Calculated properties

Compound, Case, Functional, Remark, ν̃_harm [cm⁻¹]
clean Si(001)-2×1, "band of the scissor of GeH2 bonded to two Ge (mixed with the scissor of GeH2 bonded to Ge; one mode per cell) at the reacting site after the step Ge2H6(g) → Ge2H5* + H* (at neighbouring atoms of two dimers in one row (bare Si and bare Ge)), 2.4 nm² cell", DFT-PBEsol, the product may have lower forms, 806
a-InGaZnO4 with 6.9 surface OH sites per nm², "band of the rock of CH2 bonded to C and N (mixed with the rock of CH3 bonded to C; the higher in wavenumber of 2 such; one mode per cell) at the reacting site before the step O-SiH2(NEt2)* + H2O → O-SiH2(OH)* + HNEt2 (earlier: SiH2(NEt2)2 binds at O-H and loses NEt2 as HNEt2), supercell cross-section 1.2 nm²", DFT-PBEsol, "such values missed their lab check in r2SCAN+rVV10; one small patch, and a learned potential made the glass", 1181